## Al1 Ga2 N3 in P63mc, biaxially strained by -2% in the (10-10) plane
DFT-PBEsol results
average electron effective mass: 0.23 m_e

## VMoCo2Si2 in P-4m2, at 6 GPa
DFT-PBEsol results
calculated E_gap: 0.00 eV

## Ir1 Nb1 Ru2 in Fm-3m, fixed NbRu2Al cell
DFT (LDA) results
density of states within about 0.2 eV of the Fermi energy: 1.942 states/eV per atom
mean carrier speed at the Fermi energy: 2.444 10⁵ m/s

## Pt1 Sn1 Te4 in P2/m
rev-vdW-DF2 results
calculated density: 8.189 g/cm^3
mean nearest-neighbor separation: 2.791 Å
unit-cell parameter a: 5.468 Å
b-axis lattice constant: 4.170 Å
c lattice constant: 7.331 Å
conventional unit-cell parameter β: 90.77 degrees